DFT results

* Mo1 Ta8 (space group I4/mmm): the Boltzmann equation for a metal (on r2SCAN's electron-phonon coupling, with PBEsol's spin-orbit correction) electron λ_mfp (300 K, r2SCAN, any SOC correction applied) 3.3 nm, electron-phonon resistivity ρ_e-ph at T = 300 K 22.16 micro-ohm cm, ρ(300 K) for 8 nm × 8 nm wire (r2SCAN, SOC-corrected where applicable) 19.9 micro-ohm cm, Drude momentum relaxation time of electrons at 300 K in r2SCAN, with any spin-orbit coupling correction included 5.5 fs, resistivity anisotropy ρ_max/ρ_min (r2SCAN, with any spin-orbit correction) 1.87, phonon-limited resistivity at 300 K along the most conductive direction (r2SCAN, with any spin-orbit correction) 15.30 micro-ohm cm